Computed values

CaBe2O3 (Aea2)
functional: r²SCAN
density: 3.21 g/cm³
energy above competing phases: 82 meV/atom
cohesive energy: 6.01 eV/atom

RuSb2Te (P-1)
functional: r2SCAN+rVV10
density: 7.80 g/cm³
energy above competing phases: -26 meV/atom
cohesive energy: 4.00 eV/atom